At the DFT (LDA) level, tetragonal Cs₂AlGaF₈ (space group I4/mmm) (remark: doubtful: it includes the strain energy of another functional's geometry) shows an energy of mixing ΔE_mix (reference states: CsAlF₄ and CsGaF₄, both in space group P4/mmm) of 0.992 meV per atom.